Calculated properties

compound; space group; theory; result
PtPS; Pbcn; QSGW with the vertex; "fundamental gap from vertex-corrected quasiparticle self-consistent GW 2.53 eV; vertex-corrected QSGW direct band gap 2.65 eV"
PbBi16O19(SO3)7; P1; hybrid DFT (HSE06); magnetization M 0.0 μB/atom
B20 RuSi(1 0 0) slab; -; DFT (r2SCAN); E_surf 2.3 J/m^2
Ba2SiTe2S2; No. 2; r²SCAN+rVV10; volume 32 Å³/atom